Si on Hf's site next to interstitial H in HfZrO4 [Pc] (polar orthorhombic phase, Hf and Zr in alternate (001) planes, charge 0, spin 1/2, about C1 symmetry, nucleus: O with 1 Si at 1.64 Å, 1 Hf at 2.12 Å and 1 Zr at 2.26 Å, 1.64 Å from the atom with the most spin) was studied in r2SCAN on HSE06 geometries (remark: this charge is never the stable one), where its quadrupole coupling eQVzz/h of ¹⁷O equals 3.05 MHz and its net spin on the atom (in its Voronoi cell) equals 0.031 electrons.